DFT results

Within r²SCAN, a Ga atom (bonded to 4 O; 3.38 Å from the defect) at an O vacancy (charge +2; the missing O was bonded to 1 In and 3 Zn; nearest metals Zn at 1.9 Å, Zn at 2.1 Å, In at 2.6 Å, Zn at 2.9 Å and Ga at 3.3 Å) in amorphous InGaZnO4 (cooled at 270 K/ps) (remark: not checked against measurements; a learned potential made the glass; includes a lasting rearrangement of the glass; without the cell's charged background, about 0.2 eV higher per unit of positive charge; with the core hole its sign may differ) is found to have an initial-state Ga 1s binding-energy shift (relative to its element's mean in the defect-free film) of -0.53 eV and an initial-state Ga 1s binding-energy shift (relative to the same atom without the defect) of -0.44 eV.